## ZrCaSiGeO7 (P1, no. 1), (001)-plane biaxial strain: -2.4%
SG4 results
calculated direct gap E_g,dir: 4.665 eV